First-principles data

formula & space group & system & theory & result \\
\hline
AlMg$_{2}$Pd$_{5}$ & Pbam, #55 & (100)-oriented surface, 10.8 Å slab & HSE06 hybrid DFT & DOS near E$_{F}$ (about ±0.2 eV) 0.224 states/eV per atom \\
CoTi$_{5}$ & P6$_{3}$/mmc, #194 & - & r2SCAN meta-GGA & DOS near E$_{F}$ (about ±0.4 eV) 1.136 states/eV per atom \\